HSE06 run on P3O6N [P-62c] finished: calculated band gap = 6.04 eV
r2SCAN run on TlPr23As8O48 [P1] (remark: 4f levels left out) finished: calculated band gap = 2.62 eV
HSEsol run on Ba24RhSb5I30 [C2/m] finished: calculated band gap = 1.93 eV
HSE06 run on AgHg2BS4 [Pmn21] finished: calculated band gap = 1.64 eV
r2SCAN run on Ba9As2Se6 [Cmcm] finished: calculated band gap = 1.27 eV
r2SCAN run on Ti2CN [R-3m] finished: calculated band gap = 0.00 eV
HSE06 run on PbBiO2(NO3) [C2221] finished: calculated band gap = 3.88 eV
HSE06 run on LaRh3O6 [C2/m] finished: calculated band gap = 3.38 eV
r2SCANh run on Sr23InW7ReN32 [Cm] finished: calculated band gap = 2.44 eV
HSE06 run on RbMg2AsI2 [P-4m2] finished: calculated band gap = 2.48 eV
HSE06 run on FrAsS3 [Immm] finished: calculated band gap = 2.48 eV
HSE06 run on NiSO4 [Cmcm] finished: calculated band gap = 5.05 eV
r2SCAN run on HfTi2O [Cmmm] finished: calculated band gap = 0.00 eV
HSE06 run on Cu3PSe2S2 [Fmm2] finished: calculated band gap = 1.36 eV
HSE06 run on RbHgF3 [P63cm] finished: calculated band gap = 4.11 eV
HSE06 run on Mn2Cr(BO3)3 [C2/c] finished: calculated band gap = 2.50 eV